Simulation summary

When Ti4MgLiN6 (space group Pmmm, no. 47) is calculated with r²SCAN, the formation energy is -1.68 eV per atom.
When TiO2 (space group C2/m) is calculated with r²SCAN, the formation energy is -3.30 eV per atom. Experimentally, TiO2 (phase not stated) has a formation enthalpy of -939.7 kJ/mol, or -3.246 eV/atom (298.15 K).
When Ti2ScNaO6 (space group R3, no. 146) is calculated with PBE0, the formation energy is -3.12 eV per atom.
When Cu2La2O5 (space group Pnma, no. 62) is calculated with r2SCAN+U, the formation energy is -2.45 eV per atom.
When Sb2As2Te9 (space group C2221, no. 20) (spin-restricted) is calculated with r²SCAN, the formation energy is -0.02 eV per atom.
When trirutile VTa2O6 is calculated with HSE, the formation energy is -2.90 eV per atom.
When ZrGe3As4 (space group R-3m, no. 166) is calculated with r²SCAN, the formation energy is -0.12 eV per atom.
When ZnMgGe3Te5 (space group R3m, no. 160) is calculated with r2SCAN+rVV10, the formation energy is -0.29 eV per atom.
When MoCrSe2S2 (space group P-6m2, no. 187) is calculated with r2SCAN+rVV10, the formation energy is -0.76 eV per atom.
When NbHfBa2O6 (space group Fm-3m, no. 225) is calculated with r²SCAN, the formation energy is -3.35 eV per atom.
We ran r²SCAN on CaGeN2 (space group P41212, no. 92) and found that its formation energy is -0.77 eV per atom.
When Fe2Sb2O5C2F14 (space group P1, no. 1) is calculated with r2SCAN+U+rVV10, the formation energy is -2.17 eV per atom.
When In8Cu9Eu2 (space group R-3m, no. 166) is calculated with r²SCAN, the formation energy is -0.18 eV per atom.
When PbZrO3 (space group R3m) is calculated with HSE, the formation energy is -2.54 eV per atom.
When PtPdAg2S4 (space group Cmmm, no. 65) is calculated with r²SCAN, the formation energy is -0.30 eV per atom.
We ran r²SCAN on V2MgN3 (space group P63/mmc, no. 194) and found that its formation energy is -1.20 eV per atom.
When GaN (gallium mononitride) (space group Fm-3c, no. 226) is calculated with r²SCAN, the formation energy is -0.35 eV per atom. In the lab, GaN (P63mc) shows a formation enthalpy of -160 kJ/mol.
When Al3Ti2Hf2 (space group P6/mmm, no. 191) is calculated with r²SCAN, the formation energy is -0.46 eV per atom.
When SnGa4Sb3 (space group I-42m, no. 121) is calculated with r²SCAN, the formation energy is -0.13 eV per atom.
We ran r2SCAN+rVV10 on B3ON2H (space group Cm, no. 8) and found that its formation energy is -1.37 eV per atom.
When BaLaThCu2AuBi4 (space group Cc) is calculated with r²SCAN, the formation energy is -0.69 eV per atom.
We ran r²SCAN on ZnNa4P2 (space group R-3m, no. 166) and found that its formation energy is -0.51 eV per atom.
We ran r²SCAN on W2SrO7 (space group P21/c, no. 14) and found that its formation energy is -2.60 eV per atom.
We ran r2SCAN+rVV10 on Al4AgK2RbO8 (space group P212121, no. 19) and found that its formation energy is -2.65 eV per atom.
When Cu2ZnNiO4 (space group P4122) is calculated with HSEsol, the formation energy is -1.08 eV per atom.
When TaAcO4 (space group Pca21, no. 29) is calculated with r²SCAN, the formation energy is -3.52 eV per atom.
We ran r²SCAN on Re3MoB4 (space group P-6m2, no. 187) and found that its formation energy is -0.29 eV per atom.
We ran r2SCAN+rVV10 on In2CdCl6 (space group R3, no. 146) and found that its formation energy is -1.27 eV per atom.
When double perovskite Ca2FeOsO6 (space group P21/c) is calculated with r2SCAN+U, the formation energy is -2.31 eV per atom.
When Rh6Ba4O19 (space group I23, no. 197) is calculated with r²SCAN, the formation energy is -1.46 eV per atom.
When CdMg (space group Pm-3m, no. 221) is calculated with r²SCAN, the formation energy is -0.09 eV per atom. In the lab, CdMg (B19, Pmma) shows a formation enthalpy of -16.3 kJ/mol.
We ran r2SCAN+rVV10 on TiRb2Te5 (space group I4/mcm, no. 140) and found that its formation energy is -0.80 eV per atom.